DFT results

1. indium phosphide, (110) surface slab, about 8 Å thick, with Ga for the outermost In: DFT (PBEsol) E_vac − E_F 5.23 eV